Calculated properties

Compound	Symmetry	System	Functional	Remark	Result
PF(ads) on Rh(100)	-	-	RPBE//rev-vdW-DF2	the same calculation in rev-vdW-DF2 missed its lab check	formation energy referenced to gas-phase HF, PH3 and H2 -2.88 eV
reaction Mo(CH2CHCH2)Cp(CO)2* → MoCp(CO)2* + CH2CHCH2* on Mo(321)	-	-	harmonic transition-state theory on RPBE//rev-vdW-DF2	an adsorbate's ring lies on the surface, and has nearly left its metal; DFT didn't follow the whole path	log10(k_f/s⁻¹) at 200 °C 6.0; log10(k_f/s⁻¹) at 300 °C 7.3; log10(k_f/s⁻¹) at 400 °C 8.1
a-InGaZnO (In:Ga:Zn = 2:1:1)	-	O atom (bonded to 1 In and 2 Ga; 3.25 Å from the defect) at an O vacancy with one H 2.1 Å away (charge -1; as H on metal; the missing O was bonded to 2 In and 1 Ga; the metals nearest to the vacant site are Ga at 1.5 Å, In at 1.7 Å, In at 2.3 Å, Ga at 3.8 Å and In at 3.9 Å)	r²SCAN	such values missed their lab check; a learned potential made the glass; metals trap two of the electrons, and in HSE06 such forms are almost never as stable as charge +1	C_Q(¹⁷O) 4.88 MHz; asymmetry η_Q of the quadrupole coupling tensor 0.61
amorphous oxide of In and Ga in the atomic ratio 1:2	-	Ga atom (bonded to 4 O; 3.07 Å from the defect) at interstitial H (charge +1; as a hydroxyl; nearest metals Ga at 2.4 Å, In at 2.8 Å, Ga at 2.8 Å, In at 3.0 Å and Ga at 3.1 Å)	r²SCAN	such values missed their lab check; a learned potential made the glass	quadrupole interaction constant C_Q of the ⁷¹Ga nucleus -11.3 MHz; asymmetry η_Q of the quadrupole coupling tensor 0.85
Ru(0001) with a 0.25 ML iodine adlayer	-	-	r²SCAN+rVV10	the slab's magnetism may be an artefact; the added element's arrangement is assumed	workfunction 4.19 eV
4H-SiC	-	defect pair of O at an interstitial site and C-site F, 4H polytype, charge 0, Cs symmetry, atom: the defect's F, with 2 Si and 1 O as neighbours	r²SCAN	-	ω_E (stiffest axis, all other atoms clamped) 434 1/cm; Einstein wavenumber along the intermediate principal axis (all other atoms fixed) 424 1/cm; lowest vibrational wavenumber from the single-atom partial Hessian (all other atoms frozen) 295 1/cm
thermal ALD of TiSi2 on Si-terminated C54-TiSi2(111) from Ti(CH3CH(CH3)O)4, then SiH4, then H2	-	doses: 10 Pa for 2 s then 100 Pa for 10 s then 100 Pa for 10 s, with 5 s purges	a mean-field microkinetic model on r²SCAN+rVV10//rev-vdW-DF2 (worse than guessing on published processes)	this model missed its lab check; the model has no sink for the precursor's carbon, so any that stays limits growth; saturation is unsure, as dense layers rebuild the surface; no growth of TiSi2, with solid SiC favoured; that may be false, as this functional puts deposition too far uphill	net per-cycle Si growth at 100 °C 0.0086 atoms/nm²; net per-cycle Ti growth at 100 °C 0.00 atoms/nm²
In2O3 with an amorphous structure	-	O atom (neighbours In at 2.10 Å (which has 6 O), In at 2.24 Å (6 O), In at 2.31 Å (6 O), In at 2.31 Å (6 O)), defect-free, quenched sample 5, 1 eV broadening, energy scale calibrated to ZnO's measured peak	LAK with a full core hole on r²SCAN geometries	such values missed their lab check; a learned potential made the glass	rising-edge energy at 0.25 Mb in the O K-edge absorption spectrum 531.54 eV; O K-edge absorption centroid position in the 528–548 eV window 538.03 eV; location of the 1st of 2 maxima in the O K-edge absorption cross-section 533.7 eV; energy of the 2nd of 2 maxima in the oxygen K-edge X-ray absorption spectrum 536.7 eV
gas-phase reaction Mo(MeCp)(CO)2(NO) + Si(NH2)4 → Mo(NHSi(NH2)3)(CO)2(NO) + MeCpH	-	second reactant: a molecular model of an amino group; surface modeled: silicon nitride; MeCpH: 1-methylcyclopentadiene	transition-state theory with Eckart tunneling on ωB97M-V//ωB97X-D3(BJ) (ωB97X-V for some structures)	not checked against measurements; another of the model's groups binds in the highest saddle, which may lie too low	log₁₀[k_∞(100 °C)/(cm³ molec⁻¹ s⁻¹)] -31.2; log₁₀[k_∞(200 °C)/(cm³ molec⁻¹ s⁻¹)] -28.0; log₁₀[k_∞(300 °C)/(cm³ molec⁻¹ s⁻¹)] -25.9; log₁₀[k_∞(400 °C)/(cm³ molec⁻¹ s⁻¹)] -24.5
a-InGaZnO (In:Ga:Zn = 2:1:3)	-	In atom (bonded to 4 O; to 5 O without the defect; 3.06 Å from the defect) at an O vacancy holding two H (charge +2; as one H on metal and a hydroxyl; the missing O was bonded to 4 In; nearest metals In at 2.2 Å, In at 2.2 Å, In at 2.5 Å, Zn at 3.0 Å and In at 3.1 Å)	LAK on r²SCAN geometries	such values missed their lab check, which had only other elements; a learned potential made the glass; includes a lasting rearrangement of the glass	QCC C_Q for In-115 341 MHz
HfO2	Pca21	F on O's site next to N on O's site, charge +1, spin 1/2, on the O site with 3 Hf at a mean 2.10 Å and the O site with 3 Hf at a mean 2.10 Å, about C1 symmetry, nucleus: O with 4 Hf at 2.12 to 2.24 Å, 2.79 Å from the atom with the most spin	HSE	the electron may be partly the host's own	spin-up minus spin-down p occupation in the atom's PAW sphere 0.018 electrons
a-InGaZnO (In:Ga:Zn = 1:3:6)	-	O atom (neighbours Ga at 1.82 Å (which has 3 O), Zn at 2.06 Å (5 O), In at 2.10 Å (5 O); 3.1 Å from the defect) at an O vacancy holding one H (charge 0; as H on metal; the missing O was bonded to 1 In, 2 Ga and 1 Zn; nearest metals Zn at 1.7 Å, Ga at 1.9 Å, Ga at 2.3 Å, In at 2.7 Å and Ga at 3.2 Å)	r²SCAN	not checked against measurements; a learned potential made the glass; it may ionize in a larger cell; this form is never the stable one in HSE06	¹⁷O Fermi contact term -70.4 MHz; oxygen-17 principal hyperfine parameter A of smallest magnitude -60.7 MHz; principal ¹⁷O hyperfine coupling constant of intermediate magnitude -61.0 MHz; principal ¹⁷O HFCC (largest in magnitude) -89.5 MHz